At the MS-B86bl level, Sn substituting for Al (next to 2 Ag and 10 Al) in AgAl7 in Fm-3m (1 in 28) (remark: doubtful: it includes the strain energy of another functional's geometry) shows a substitution energy E_sub of 0.54 eV.

According to HSE06, Fe incorporated on the Co sublattice (FeCo) (site 3 of 4) in Ta2MoCo9 in P4/mmm (sublattice concentration 1/36) has a substitution energy E_sub of 0.78 eV.

At the r2SCAN level, Sn incorporated on the In sublattice (SnIn) in AgInSe2 in R-3m (sublattice concentration 1/7) shows a substitution energy E_sub of 0.42 eV.

According to r2SCAN, Ti incorporated on the Au sublattice (Ti_Au) in A15 V3Au in Pm-3n (sublattice concentration 1/8) has a substitution energy E_sub of -0.17 eV.

According to PBEsol, Ge substituting for Si in SmCu2Si2 in C2/m (1 in 12) has a substitution energy E_sub of 0.15 eV.

According to HSE06, Ir substituting for Y in YVO4 in I41/amd (1 in 6) (remark: doubtful: it includes the strain energy of another functional's geometry) has a substitution energy E_sub of 11.25 eV.

At the r2SCAN level, Cd substituting for In in Ba2AuInO4 in P4/mmm (1 in 4) shows a substitution energy E_sub of 2.73 eV.

At the r2SCAN+rVV10 level, Zr incorporated on the vanadium sublattice (Zr_V) in VNbCSn in P-3m1 (sublattice concentration 1/8) shows a substitution energy E_sub of -0.62 eV.

At the r2SCAN+SOC level, Re incorporated on the Au sublattice (ReAu) in purple plague (AuAl2) in Fm-3m (sublattice concentration 1/16) (remark: doubtful) shows a substitution energy E_sub of 2.47 eV.

At the r2SCAN+rVV10 level, As incorporated on the Pb sublattice (AsPb) (6-fold site) in Pb3O4 in P4_2/mbc (sublattice concentration 1/12) shows a substitution energy E_sub of -0.34 eV.

At the PBEsol level, Al incorporated on the Si sublattice (AlSi) in ZnIn6SiN8 in P-42m (sublattice concentration 1/4) shows a substitution energy E_sub of 0.93 eV.

According to r2SCAN+D3(BJ), Ca substituting for Li in ferroelectric LiNbO3 in R3c (1 in 8) has a substitution energy E_sub of -0.73 eV.